Zr2MnGa in P4/mmm, #123; r2SCAN; width of hyperbolic range: 0.00 eV; mean interband ε2 from 800 to 2500 nm: 46
double perovskite Ba2ZnMoO6; r2SCAN; bulk over shear modulus: 2.24; longitudinal sound speed: 5.83 km/s; transverse sound speed: 3.08 km/s; mean sound speed: 3.45 km/s; Debye temperature: 433 K; minimum lattice thermal conductivity: 1.2 W/(m K)
Sr2Rh2Cu in Immm, #71; r2SCAN; states at the Fermi level: 0.43 per eV per atom
NBrCl in P-1; r2SCAN+rVV10; electron effective mass: 1.50 m_e
CdGaON in Pca21; r2SCAN; electron mass (along a): 0.14 m_e; electron mass (along c): 0.16 m_e; electron mass (along b): 0.17 m_e
Sc5IrAl4 in P4/mmm, #123; r2SCAN; absorption of a small sphere in water (400 to 700 nm): 14 μm²/μm³; absorption of a small sphere in water (700 to 1350 nm): 3.5 μm²/μm³
SrMg2ZnGe in I4mm, #107; r2SCAN; plasma frequency: 4.19 eV; rms Fermi velocity: 7.14 ×10⁵ m/s; resistivity times mean free path: 20.7 ×10⁻¹⁶ Ω m²; lowest plasma frequency: 3.78 eV; highest plasma frequency: 4.39 eV; resistivity times mean free path along best axis: 19.5 ×10⁻¹⁶ Ω m²
Sr3SnS4 in Pmmm; r2SCAN+rVV10; electron density of states mass: 1.3 m_e; effective density of conduction states at 300 K: 3.7e+19 per cm³; distance to the next conduction band: 0.78 eV; hole mass: 0.36 m_e; hole density of states mass: 0.51 m_e; effective density of valence states at 300 K: 9.2e+18 per cm³
Sr2Ag3In4Ga in P-4m2, #115; r2SCAN; quadrupole coupling size (Ga): 13.5 MHz; highest NQR line (Ga): 6.73 MHz
ZrOTe in P4/nmm; r2SCAN+rVV10; gap slope with pressure: -28.8 meV/GPa; calculated gap slope with log volume: 1.11 eV; calculated least direct gap slope with log volume: 1.93 eV; hydrostatic bulk modulus: 38.8 GPa
CaPt2AlSi in I-4m2, #119; r2SCAN; absorption of a small sphere in water (400 to 700 nm): 28 μm²/μm³; absorption of a small sphere in water (700 to 1350 nm): 3.6 μm²/μm³
Mg5Ni6Si in Immm, #71; r2SCAN; unscreened plasma energy of free electrons: 5.30 eV; least unscreened plasma energy over polarisations: 5.02 eV; lowest plasmon: 15.11 eV; plasmonic quality −ε1/ε2 at 633 nm: 0.39; sunlight absorbed by an opaque piece: 37 %; daylight through a 10 nm film: 37 %
CdCrO4 in C2/m, #12; r2SCAN; calculated band gap: 2.68 eV
LaAu5 in P6/mmm, #191; r2SCAN; states at the Fermi level per eV per atom of its element (La 5d): 0.84; states at the Fermi level per eV per atom of its element (La 4f): 0.10; states at the Fermi level per eV per atom of its element (Au 5d): 0.11
BaBi3 in C2/m, #12; r2SCAN+rVV10; unscreened plasma energy of free electrons: 2.57 eV; least unscreened plasma energy over polarisations: 1.67 eV; lowest plasmon: 11.20 eV; sunlight absorbed by an opaque piece: 50 %; daylight through a 10 nm film: 18 %; width of hyperbolic range: 0.00 eV
Sr2BiZnO5 in Cmc21; r2SCAN; absorption of a small sphere in water (400 to 700 nm): 5.2 μm²/μm³; absorption of a small sphere in water (700 to 1350 nm): 1.2 μm²/μm³